crystal & symmetry & functional & remark & result \\
\hline
Ti$_2$Te$_3$ & Pbcn, No. 60 & r2SCAN+rVV10 & - & max. atomic moment 0.91 μB; spontaneous magnetization 0.18 T; modulus of the electron spin polarization P(E$_F$) 100 %; energy change from FM to the most stable non-FM ordering 19 meV per magnetic atom \\
KAgI$_2$ & P$\bar{4}$2$_1$m, No. 113 & r2SCAN+rVV10 & - & total magnetic moment per atom 0.0 μB per atom \\
LaSmSiO$_5$ & C2/c, No. 15 & r2SCAN meta-GGA & 4f levels left out & calculated direct gap E$_g$^dir 4.93 eV \\
GeTaSe4 & Pm & r2SCAN+rVV10 & - & max. atomic moment 0.37 μB; spontaneous magnetization 0.00 T; modulus of the electron spin polarization P(E$_F$) 0.00 %; energy change from FM to the most stable non-FM ordering -35 meV per magnetic atom \\